Calculated properties

According to LAK on r2SCAN geometries, the 24 Ga atoms in low-density amorphous structure of InGaZnO4 at 4.75 grams per cubic centimetre (quenched sample no. 1, free of defects) (remark: such values missed their lab check; a learned potential made the glass) has an average magnitude of the ⁷¹Ga quadrupole coupling constant C_Q over all Ga atoms of 17.3 MHz and a magnitude of the ⁷¹Ga quadrupole coupling constant C_Q averaged over the 22 atoms with 4 O nearest neighbors of 17.8 MHz.